Calculated properties

transition-state theory on optB88-vdW//r2SCAN+rVV10 (no better than guessing on published processes) gives the initial uptake of RuO4 after the inhibitor benzotriazole (100 Pa; a full layer wherever it stays) on adsorbate-free Cu(111) against model SiOCH (methylated a-SiO2, 2.8 Si-bound CH3 and 1.4 OH per square nanometre) (precursor pressure of 10 Pa) (remark: r2SCAN+rVV10 missed its lab check on sticking probabilities; first steps on ideal surfaces, not a film's selectivity; one patch of a glass that a learned potential made; the slab may have a lower form; this approach missed its lab check on selectivity; uptake on Cu(111) is rough; uptake on SiOCH may be too low) a log10 of the ratio of the uptake rate on Cu(111) to that on SiOCH at 150 °C of 6.9, a log10 of the ratio of the uptake rate on Cu(111) to that on SiOCH at 250 °C of 5.7 and a log10 of the ratio of the uptake rate on Cu(111) to that on SiOCH at 350 °C of 4.9.